Compound  Space group  Functional  Result
NiSeO2  P1, no. 1  r²SCAN+U  Ni 3d electron count per atom (filled states) 8.2; DOS-weighted average of E − E_VBM over occupied Ni 3d states -3.85 eV; Se 4p electron count per atom (filled states) 3.0; DOS-weighted average of E − E_VBM over occupied Se 4p states -3.95 eV; O 2p electron count per atom (filled states) 4.8; DOS-weighted average of E − E_VBM over occupied O 2p states -4.23 eV
Y3Se4  C2/m, no. 12  r²SCAN+rVV10  Y 4d electron count per atom (filled states) 1.9; Se 4p electron count per atom (filled states) 4.7; occupied Se 4p band centre relative to EF -4.19 eV
C36H30N4  P-1, no. 2  r²SCAN+rVV10  C 2p electron count per atom (filled states) 2.8; DOS-weighted average of E − E_VBM over occupied C 2p states -4.94 eV; H 1s electron count per atom (filled states) 0.7; DOS-weighted average of E − E_VBM over occupied H 1s states -5.05 eV; N 2p electron count per atom (filled states) 3.4; DOS-weighted average of E − E_VBM over occupied N 2p states -3.94 eV
TiAgB  P-3m1  r2SCAN  Ti 3d electron count per atom (filled states) 2.9; occupied Ti 3d band centre relative to EF -2.08 eV; Ag 4d electron count per atom (filled states) 9.8; occupied Ag 4d band centre relative to EF -4.82 eV; B 2p electron count per atom (filled states) 2.6; occupied B 2p band centre relative to EF -5.04 eV
PtY5  C2/m, no. 12  r2SCAN  Y 4d electron count per atom (filled states) 2.0; occupied Y 4d band centre relative to EF -1.29 eV; Pt 5d electron count per atom (filled states) 9.0; occupied Pt 5d band centre relative to EF -3.68 eV
TaPrNaKO5  P4/nmm, no. 129  r2SCAN  O 2p electron count per atom (filled states) 5.0; DOS-weighted average of E − E_VBM over occupied O 2p states -1.95 eV
cubic SnBaO3  -  r2SCAN  Ba 5p electron count per atom (filled states) 5.9; DOS-weighted average of E − E_VBM over occupied Ba 5p states -10.25 eV; Sn 5s electron count per atom (filled states) 0.6; DOS-weighted average of E − E_VBM over occupied Sn 5s states -6.68 eV; Sn 5p electron count per atom (filled states) 0.9; DOS-weighted average of E − E_VBM over occupied Sn 5p states -3.88 eV
Zn4Ni4Ca3  I-43m, no. 217  r2SCAN  Ni 3d electron count per atom (filled states) 9.1; occupied Ni 3d band centre relative to EF -1.75 eV; Zn 3d electron count per atom (filled states) 10; occupied Zn 3d band centre relative to EF -7.20 eV
C16H12Cl4CuN2O5  P-1, no. 2  r²SCAN+rVV10  N 2p electron count per atom (filled states) 3.6; DOS-weighted average of E − E_VBM over occupied N 2p states -5.20 eV; H 1s electron count per atom (filled states) 0.6; DOS-weighted average of E − E_VBM over occupied H 1s states -6.25 eV; Cu 3d electron count per atom (filled states) 9.2; DOS-weighted average of E − E_VBM over occupied Cu 3d states -1.93 eV
InAuTi4  Cmmm, no. 65  r2SCAN  In 5p electron count per atom (filled states) 2.7; occupied In 5p band centre relative to EF -3.04 eV
SnCd2Th  P4/mmm, no. 123  r2SCAN  Th 6d electron count per atom (filled states) 3.6; occupied Th 6d band centre relative to EF -2.13 eV; Th 5f electron count per atom (filled states) 0.4; occupied Th 5f band centre relative to EF -1.10 eV; Cd 4d electron count per atom (filled states) 9.9; occupied Cd 4d band centre relative to EF -9.03 eV
In2Mg  C2/m, no. 12  r2SCAN  In 5s electron count per atom (filled states) 1.4; occupied In 5s band centre relative to EF -4.94 eV; In 5p electron count per atom (filled states) 2.2; occupied In 5p band centre relative to EF -3.31 eV